Task: estimate the HSE result for BaAu2O2 (I41/amd).
Answer: calculated E_gap 2.52 eV

Task: estimate the r²SCAN result for LuTiTaO6 (Pna21).
Answer: calculated E_gap 3.88 eV

Task: estimate the HSE result for La4YS4Cl (C2/m).
Answer: calculated E_gap 0.00 eV

Task: estimate the r2SCAN+U+rVV10 result for BeMnWBr7 (C2221).
Answer: calculated E_gap 3.50 eV